According to HSE06 ΔSCF on r2SCAN+rVV10 geometries, a surface Ga atom (bonded to 4 O, and to O of the adsorbate; 2.2 Å below the adsorbate-free surface's top heavy atom) beside intact adsorbed MoO2Cl2 on clean surface of InGaZnO4 in the amorphous phase (θ = 0.86 nm⁻²) (remark: its lab check passed, but had no case like this; one small patch, and a learned potential made the glass; partly dissociated, with a bond stretched by over 18%; its calibration, in a metal, may not carry over; at best metastable, as a reacted form is lower) has an EB(Ga 2p3/2) (adsorbate-free surface E_vac = 0, calibrated to one experimental line) of 1123.78 eV.